formula  case  method  remark  solute contribution to the specific grain boundary resistance [fΩ m²]  resistance-area product [fΩ m²]  average reflection probability R [%]  conductance per area from the Landauer formula [×10¹⁵ S/m²]
Ru at the Σ3(112)[1-10] symmetric tilt GB in fcc Rh  substituting for Rh, 1.41 solute atoms per nm²  r2SCAN + Landauer transport  this method missed its lab check on pure metals' clean boundaries; the solute hardly binds there; the solute's site lies off the boundary plane; may not be converged  0.013  0.380  46.8  1.231
cobalt replacing aluminum at a Σ9 (221)/[1-10] symmetrical tilt grain boundary in RuAl with the CsCl structure  3.75 solute atoms per nm²  LDA + Landauer transport  the same calculation in r2SCAN missed its lab check on pure metals' clean boundaries; what a magnetic solute adds depends strongly on the functional; may not be converged  0.358  1.17  61.8  0.5268